We ran DFT-r2SCAN on the Σ11 (7 7 10)/(1 1 14)[1-10] asymmetric tilt grain boundary in bcc Ta (remark: a lower structure may exist; may depend on the cell's size) and found that its nearest-neighbor Ta-Ta distance (shortest) is 2.54 Å.
We ran rev-vdW-DF2 on the reaction Al(CH3CH(CH2)CH3)3* → Al(CH3CH(CH2)CH3)2* + CH3CH(CH2)CH3* on Al-terminated Al3Ta(110) (remark: this method missed its lab check) and found that its barrier height from the adsorbed reactant to the transition state is 0.03 eV and its E$_{TS}$ relative to the gas-phase reactant is -1.18 eV.
We ran PBE0-D3(BJ)//ωB97X-D3(BJ) on dissociative electron attachment to gas-phase MoSCl$_{4}$ yielding MoSCl$_{3}$⁻ + Cl (remark: not checked against measurements) and found that its minimum energy thermochemically required for the reaction at 0 K is -0.93 eV.
When the reaction MoCl5 → MoCl4* + Cl* at a full inhibitor layer of CF3C2H4SH (bound by CF3C2H4SH + OH* → C3H4SF3* + H2O; 2.7 per nm²) on amorphous Al2O3 with 7.2 OH per nm² (1.11 nm² cell, gas at 10 Pa) is calculated with transition-state theory on optB88-vdW//r2SCAN+rVV10 (remark: not checked against measurements; a product has no bond to the surface, and might desorb; a surface atom is drawn up, over an unknown barrier; from a constrained structure, not a true saddle; one patch of a glass that a learned potential made; other bonds change too; the product can fall back, so it assumes a further step that takes 1 s; the slab has a lower form; with estimated vibrations), the log10 of the net turnover frequency in s⁻¹ at 250 °C, neglecting competing reactions is -2.3, the log10 of the net turnover frequency in s⁻¹ at 400 °C, neglecting competing reactions is -1.1 and the log10 of the net turnover frequency in s⁻¹ at 550 °C, neglecting competing reactions is -3.3.
We ran r2SCAN+rVV10//rev-vdW-DF2 on adsorbed SiF$_{4}$ on Ir(111) (remark: the same calculation in rev-vdW-DF2 missed its lab check on binding energies) and found that its harmonic Gibbs free energy of adsorption at 10 Pa and 200 °C is 0.74 eV, its harmonic Gibbs free energy of adsorption at 10 Pa and 300 °C is 0.94 eV and its harmonic Gibbs free energy of adsorption at 10 Pa and 400 °C is 1.15 eV.
We ran r2SCAN with semicore states on an O atom (bonded to 2 In and 1 Ga at 1.85 to 2.17 Å) in glassy InGaZnO$_{4}$ (pristine, quenched model 5) (remark: such values missed their lab check; a learned potential made the glass) and found that its electric quadrupole coupling constant C_Q of the O-17 nucleus is 4.97 MHz.
When the reaction Si-O + HF → Si-F + H-O of one molecule with one Si-O bond in hydrogen-free a-SiOC containing 9 at.% carbon (Si$_{42}$C$_{10}$O$_{64}$ cell) (one representative site, d(Si–O) = 1.6 Å, ∠Si–O–Si = 131°, attacked Si bound to 3 O + 1 C, leaving O to 2 Si) is calculated with transition-state theory on r2SCAN+rVV10 (remark: not checked against measurements; the glass is a bond-switching model; may be several orders of magnitude too high; the attacked bond doesn't fully break; a higher saddle may lie on the way; no tunnelling or back reaction), the log10 of the first-order rate constant in s⁻¹ at 25 °C for a molecule adjacent to the bond is -13.3 and the log10(r/s⁻¹) for the per-bond rate r at 25 °C and an equilibrium gas pressure of 1 bar is -13.7.
When the reaction 1/2 H2(g) → H(surface) on H-terminated Si(110) (one H per top Si atom) with 6.4 H per nm² additionally adsorbed (surface unit cell of 1.25 nm²) is calculated with HSE06//r2SCAN+rVV10 (remark: r2SCAN+rVV10 missed its lab check on metals; a rebuilt layer, which a real surface needn't reach), the average reaction energy from zero to this coverage is 0.04 eV and the coverage-averaged reaction energy, 4.8 nm⁻² → this coverage is -0.04 eV.
We ran ωB97M-V//ωB97X-D3(BJ) on gaseous (CH3)2CHNN (remark: not checked against measurements) and found that its AEA to a weakly bound anionic complex of fragments is 0.64 eV.
When the Σ77 (8-23)[11-2] symmetric tilt grain boundary in CsCl-type NiAl is calculated with LAK + Landauer transport (remark: the same calculation in r2SCAN missed its lab check on pure metals' clean boundaries), the areal resistance is 0.583 fΩ m², the average reflection probability R is 37.1 % and the G/A (Landauer) is 0.6364 ×10¹⁵ S/m².
We ran HISS on N_2O≡Si dangling bond near the Si(001)/Si$_{4}$O$_{5}$N$_{2}$ interface (1.9 Å into the amorphous Si4O5N2 from interface 1, total charge 0, reaction: Si-H + HCl → Si-Cl + H2) (remark: one path at one site in one model; not checked against measurements) and found that its energy of the initial state with respect to a lone neutral passivated site and a free HCl molecule is -0.02 eV, its E(TS) w.r.t. isolated passivated site (q = 0) + gas-phase HCl is 2.02 eV, its energy of the final configuration relative to an isolated uncharged passivated centre and one HCl molecule in vacuum is -0.26 eV and its total-energy change from separated reactants to separated products is -0.27 eV.
When an isolated I⁰–Xe⁰ atom pair (lowest electronic state found, head-on collision, vs. center-of-mass energy) is calculated with scalar-relativistic ωB97M-V (remark: not checked against measurements), the minimum approach distance at an energy of 1000 eV is 0.754 Å and the minimum approach distance at an energy of 3000 eV is 0.538 Å.
When BBr$_{3}$ + SiH$_{3}$ → BBr$_{2}$ + SiH$_{3}$Br (abstraction, gas phase) is calculated with ωB97M-V//ωB97X-D3(BJ), the H(products) − H(reactants) at 298 K is 30.3 kJ mol⁻¹, the Gibbs free energy change for the reaction at 100 °C and 1 bar is 24.7 kJ mol⁻¹, the Gibbs free energy change for the reaction at 200 °C and 1 bar is 23.2 kJ mol⁻¹, the Gibbs free energy change for the reaction at 300 °C and 1 bar is 21.9 kJ mol⁻¹ and the Gibbs free energy change for the reaction at 400 °C and 1 bar is 20.5 kJ mol⁻¹.
When a magnesium atom occupying a boron lattice site in zinc blende BAs (defect charge -1, concentration 1e20 cm⁻³, carrier-phonon scattering not included) is calculated with HSE06 (partly with r2SCAN force constants) + T-matrix and Boltzmann transport (remark: the same calculation in r2SCAN missed its lab check on dopants that give free carriers), the average phonon-defect relaxation rate 1/τ at 1.5 THz, force-constant change only is 0.63 ns⁻¹, the average phonon-defect relaxation rate 1/τ at 2 THz, force-constant change only is 2.4 ns⁻¹, the average phonon-defect relaxation rate 1/τ at 3 THz, force-constant change only is 48 ns⁻¹, the average phonon-defect relaxation rate 1/τ at 4 THz, force-constant change only is 130 ns⁻¹, the average phonon-defect relaxation rate 1/τ at 6 THz, force-constant change only is 82 ns⁻¹ and the average phonon-defect relaxation rate 1/τ at 8 THz, force-constant change only is 59 ns⁻¹.
When the Σ51 (117)[1-10] symmetric tilt grain boundary in CsCl-type RuAl is calculated with RPBE (remark: not checked against measurements), the work of separation is 3.32 J/m2.
When a surface Si atom (bonded to 4 Ni and Si, and to O of the adsorbate; 0.2 Å above the adsorbate-free surface's top heavy atom) beside intact adsorbed OH on clean NiSi(010) slab (Miller indices referred to the Pnma cell with b shortest) (coverage 0.89 × 10¹⁴ cm⁻²) is calculated with r2SCAN on r2SCAN+rVV10 geometries (remark: the thin slab distorts; the surface is metastable, as it has a lower form), the ground-state Bader charge of Si is 1.11 e and the Q$_{Bader}$ of Si (final state, incl. core-hole charge) is 0.44 e.